DFT results

Calculations on MgSnCl6 [P312, No. 149] with DFT (PBEsol) (remark: without LO-TO splitting) yield a top optical phonon of 297 cm⁻¹.
Calculations on Ba2Ag2ZnO2Te2 [I4/mmm] with DFT (PBEsol) (remark: without LO-TO splitting) yield a top optical phonon of 331 cm⁻¹.